Calculated properties

compound	system	theory	remark	transition level above valence band of amorphous Si3N4 (+1/-1) [eV]	transition level above valence band of amorphous Si3N4 (-1/-3) [eV]
Si DB (N_3 back-bonds) with added S near the SiO₂/Si₃N₄ interface	6.8 Å into the a-Si₃N₄ from interface 1	DFT (r2SCAN)	one site in one model; a lower structure may be missing; the passivant also bonds to other atoms; the same calculation in HSE06 missed its lab check	1.58	2.36